First-principles data

Q: What does HSE06 give for NH4MnPO4·H2O (Pmn21)?
A: The ion-clamped dielectric constant is 2.56, the RI is 1.60, the birefringence Δn is 0.041, the reflectance in the transparent region below the gap is 0.053 and the electronic polarizability is 9.91 Å³ per formula unit.